Simulation summary

Formula; System; Theory; Remark; Surface stress along the 5.08 Å cell edge (tensile positive) [N/m]; Surface stress τ transverse to the 5.08 Å unit-cell edge (τ > 0 tensile) [N/m]; Shear surface stress abs(f12) (axis 1 along the 5.08 Å lattice vector) [N/m]
a free-standing (110) film of 6 cation layers cut from tetragonal (P42/nmc) ZrO2; indexed on a 3.6 × 3.6 × 5.2 Å cell, with 1 × (O added as a peroxide) on each face per 26 Å² cell; r2SCAN+rVV10; "not checked against measurements; it may have no barrier to the lower form; only metastable"; 3.82; 5.91; 0.02